DFT results

When the N_O defect in orthorhombic Bi2W2O9 in Pbcn, orthorhombic (Wyckoff 8d, x = 0.09, y = 0.47, z = 0.99, optimal growth conditions for forming this defect) is calculated with r2SCAN with HSE06 band edges, the formation energy with Fermi level in mid gap is 2.70 eV.
When the Al_i defect in orthorhombic BaAl4O7 in Pmn21, orthorhombic (under the most favorable growth conditions for the defect) is calculated with r2SCAN with HSE06 band edges (remark: further charges may be stable), the formation energy with Fermi level in mid gap is -0.16 eV.
We ran r2SCAN+rVV10 with HSE06 band edges on the V_Cd defect in orthorhombic ordered Mg0.5Cd0.5Te in Pmn21, orthorhombic (under the most favorable growth conditions for the defect) and found that its formation energy with Fermi level in mid gap is 1.25 eV.
We ran r2SCAN+rVV10 with HSE06 band edges on the Ge_i defect in orthorhombic GeS (under the most favorable growth conditions for the defect) (remark: further charges may be stable) and found that its formation energy with Fermi level in mid gap is 2.57 eV.
When the V_F defect in cubic K2LiGaF6 in Fm-3m, cubic (under the most favorable growth conditions for the defect) is calculated with r2SCAN with HSE06 band edges, the formation energy with Fermi level in mid gap is -0.01 eV.
When Al vacancy in ScAl3C3 in P63/mmc (site 4f at 1/3 2/3 0.63, in the growth that favours it most) is calculated with r2SCAN with HSE06 band edges, the formation energy with Fermi level in mid gap is 3.48 eV.
We ran r2SCAN+rVV10 with HSE06 band edges on F on Te's site in HgCdTe2 in Pmn21 (site 2a at 0 0.42 0.87, in the growth that favours it most) and found that its formation energy with Fermi level in mid gap is 1.26 eV.
When the Er_Zr defect in tetragonal Zr3SiO8 in I-42m, tetragonal (2a site at x = 0, y = 0, z = 0, growth conditions giving the lowest defect formation energy) is calculated with r2SCAN with HSE06 band edges, the formation energy with Fermi level in mid gap is -0.37 eV.
We ran r2SCAN+rVV10 with HSE06 band edges on the Cd_Zn defect in rhombohedral ordered Cd0.8Zn0.2Te in R3m, rhombohedral (under the most favorable growth conditions for the defect) (remark: Its formation energy is below zero at every Fermi level, so either the crystal takes up this defect in bulk, or a competing phase that would limit it isn't listed) and found that its formation energy with Fermi level in mid gap is -0.20 eV.
When the Zr_Lu defect in X1-Lu2SiO5 (Wyckoff site 4e at 0.36, 0.14, 0.01, growth conditions giving the lowest defect formation energy) is calculated with r2SCAN with HSE06 band edges, the formation energy with Fermi level in mid gap is -0.39 eV.
When Ge on N's site in BeGeN2 in Pna21 (site 4a at 0.09 0.63 0.39, in equilibrium with the phases into which the crystal would decompose) is calculated with r2SCAN with HSE06 band edges (remark: further charges may be stable), the formation energy with Fermi level in mid gap is 6.75 eV.
When the Re_Mo defect in 2H-MoSe2 in P63/mmc, hexagonal (under the most favorable growth conditions for the defect) is calculated with r2SCAN+rVV10 with HSE06 band edges, the formation energy with Fermi level in mid gap is 0.62 eV.